When PbHS in No. 14 is calculated with r²SCAN+rVV10, the ΔE_hull is 63 meV atom⁻¹, the cohesion energy is 3.22 eV/atom, the density is 5.61 g/cm^3 and the E_form (SOC) is -0.315 eV/atom.